First-principles data

* half-Heusler GePtTi, ε_[001] = +0.8%, uniaxial: PBE E_strained − E_unstrained 0.357 meV per atom, uniaxial stress (+ tensile, − compressive) 0.836 GPa